According to DFT (r2SCAN), BaInAsO (Cmc2_1) has a theoretical minimum direct band gap of 1.07 eV.
According to r2SCAN+D4, tetragonal bismuthyl iodide has a formation energy of -1.08 eV atom⁻¹.
According to DFT (r2SCAN), CaSn2N2 (P-3m1) has a net magnetization of 0.00 μB per atom.
At the r2SCAN+rVV10 level, K3Nb(O2)4 (I-42m) shows a volume per atom of 14.6 Å3/atom.
At the hybrid DFT (HSE06) level, ZrPO3N (Ima2) shows a theoretical energy gap of 4.93 eV.
At the DFT-LDA level, YMgGa (P4/nmm) shows a net magnetization of 0.00 μB per atom.
At the DFT (r2SCAN) level, LiZrSiAs (P4/nmm) shows a bulk resistivity at room temperature of 18.2 uOhm cm.
At the r2SCAN+rVV10 level, Li4HgP2 (Immm) shows a volume per atom of 21.1 Å3/atom.
At the DFT (r2SCAN) level, LiBF4 (lithium fluoroborate) (P2_1) shows an optical dielectric constant of 1.81, a minimum optical vibrational frequency of 56 cm⁻¹, an ω_max(Γ) with LO–TO splitting of 1194 cm⁻¹ and a 1/ε∞ − 1/ε_0 of 0.385.
At the anisotropic Eliashberg theory in PBEsol level, ScIr2Zn (Fm-3m) shows a critical temperature within the anisotropic Migdal–Eliashberg formalism of 0.0 K.
At the DFT (r2SCAN) level, Sc4Pt3 (P4/mmm) shows a formation energy of -1.11 eV atom⁻¹.
According to DFT (r2SCAN), Sr2Bi2ICl (P4/nmm) has a smallest principal value of ħω_p of 0.36 eV, a solar absorptance of a flat surface of 39 %, a −Re(ε)/Im(ε) at a wavelength of 633 nm of 1.16, a spectral reflectance at 633 nm of 69 % and a luminous transmittance in daylight (10 nm film) of 85 %.